DFT results

SnGe3 (tin germanide) in R3m, rhombohedral, (11-20) face, 4.2 Å film, hydrogen-capped by r2SCAN+rVV10 -> electron affinity 3.13 eV
Rh-Co-Ni-Al compound RhCo3Ni4Al8 in P4/mmm, tetragonal by LDA -> density of states within about 0.4 eV of the Fermi level 0.510 states/eV per atom
Sc4AlInN6 (scandium aluminum indium nitride) in Cm, monoclinic by MACE-MPA-0 (machine-learned potential) -> shear modulus (Hill average) 135.2 GPa, Young's modulus (Hill average) 331.6 GPa, highest zone-centre vibration of the computed cell 630.7 cm⁻¹, energy of mixing from Sc2AlN3 and Sc2InN3 in the C2/m structure -1.058 meV/atom
V2Cl2FBr3, 2D form by GGA-PBE -> net magnetic moment 0.50 μB/atom
YNbPd in I4mm, (110) surface, 6.8 Å film by GGA-PBEsol -> density of states within about 0.2 eV of the Fermi level 0.925 states/eV per atom
Zn4SO3 in P-43m by GGA-PBE -> elastic Debye temperature 379.1 K
Ba3Al2Si2 (barium aluminum silicide) in Immm, orthorhombic, (100) face, 10.6 Å film by GGA-PBE -> work function 2.96 eV
C54 titanium disilicide, (100) face, 6.0 Å film by r²SCAN -> work function 4.01 eV; vs experiment: TiSi2 (Fddd): work function 4 eV
Sc5InN6 in C2/m, (100) surface, 14.3 Å film by GGA-PBE -> electron affinity 2.90 eV
WMo2S6 (tungsten molybdenum sulfide) in Cm, monoclinic, 2D form, 1 layer by PBE+D3(BJ) -> formation energy -0.90 eV/atom
ytterbium in Fm-3m, cubic, neutral H interstitial, 27-atom cell by GGA-PBEsol -> largest shift of a host atom 0.094 Å
Mn-Fe-Co-Ni compound MnFe2Co2Ni7 in Pmmm, orthorhombic by GGA-PBE -> density of states within about 0.4 eV of the Fermi level 0.877 states/eV per atom, spin polarisation near the Fermi level -36.39 %, largest spin moment on one atom 3.199 μB
hafnium(IV) oxide in P4_2/nmc, tetragonal, (101) face, 11.9 Å film by r²SCAN -> electron affinity 2.26 eV; vs experiment: HfO2 (phase not stated): electron affinity 2.5 eV
Mg-In compound MgIn5, (10-10)-oriented film, about 10 Å thick ({11-20} on the underlying hexagonal axes) by GGA-PBEsol -> density of states within about 0.2 eV of the Fermi level 0.482 states/eV per atom
Li2BiNbO6 (lithium bismuth niobium oxide) in R3, rhombohedral by GGA-PBE -> calculated band gap 1.60 eV
SnGeSi2O8 in Cmmm, orthorhombic, neutral Si vacancy, 24-atom cell by PBEsol+D3(BJ) -> net spin moment of the cell 3.943 μB, largest spin moment on one atom 0.376 μB